## CFNSSn(0 0 1) surface in Pnma
the study of adsorption in HSE06+D4 (starting from r2SCAN+rVV10's structures) results
CO adsorption energy (HSE06+D4): -0.14 eV

## Rb4AuS in R-3m, (0001) surface
the study of adsorption in HSE06+D4 (starting from r2SCAN+rVV10's structures) results
CO adsorption energy (HSE06+D4): -0.20 eV

## Cu2GaInTe4(1 1 0) surface in I-4
the study of adsorption in HSE06+D4 (starting from r2SCAN's structures) results
CO adsorption energy (HSE06+D4): -0.54 eV

## Mo2SeS3 in P3m1, (11-20) surface
the study of adsorption in HSE06+D4 (starting from r2SCAN+rVV10's structures) results
CO adsorption energy (HSE06+D4): -1.93 eV

## chalcopyrite CdSiAs2 in I-42d, (110) surface
the study of adsorption in HSE06+D4 (starting from r2SCAN's structures) results
CO adsorption energy (HSE06+D4): -0.44 eV

## Br6GdK3(1 0 -1) surface in C2
the study of adsorption in HSE06+D4 (starting from r2SCAN+rVV10's structures) results
CO adsorption energy (HSE06+D4): -0.501 eV

## sulvanite-type copper tantalum telluride(1 1 0) surface
the study of adsorption in HSE06+D4 (starting from r2SCAN's structures) results
CO adsorption energy (HSE06+D4): -1.33 eV